* CrAsSe (space group P2_13, no. 198), at 300 K: r²SCAN frequency at which the normalised accumulated lattice thermal conductivity for 100 nm crystallites reaches 50% 85 cm^-1, frequency at which the normalised accumulated lattice thermal conductivity for 100 nm crystallites reaches 90% 151 cm^-1
* KMgAs (space group P4/nmm, no. 129): r²SCAN+rVV10 E_hull 0.0 meV/atom, cohesive energy of the solid 2.79 eV/atom, ρ_calc 2.91 g/cm^3
* Sc4Ir7Ge6 (space group Im-3m, no. 229): r²SCAN one-dimensional rms displacement of Sc atoms at 0 K 0.049 angstrom, one-dimensional rms displacement of Ir atoms at 0 K 0.028 angstrom, one-dimensional rms displacement of Ge atoms at 0 K 0.036 angstrom
* ZnInGaTeSe3 (space group P1, no. 1), p-type carriers: HSE06 with spin–orbit coupling Seebeck coefficient at 300 K and a carrier concentration of 1e+18 cm⁻³ 429 μV/K, Seebeck coefficient at 300 K and a carrier concentration of 1e+19 cm⁻³ 243 μV/K, Seebeck coefficient at 300 K and a carrier concentration of 1e+20 cm⁻³ 109 μV/K, Seebeck coefficient at 300 K and a carrier concentration of 1e+21 cm⁻³ 52 μV/K